DFT results

Task: estimate the DFT-r2SCAN result for Fe2Co3Ni (P4mm).
Answer: lowest optical phonon at the zone centre (negative if imaginary) 96.15 cm⁻¹

Q: What does BLYP give for LaCoH6 (R-3m)?
A: The formation energy is -0.5 eV/atom.